DFT results

r²SCAN predicts that orthorhombic Nb₃V (space group Cmcm) has a longest distance from V to its first shell of neighbours of 3.310 Å.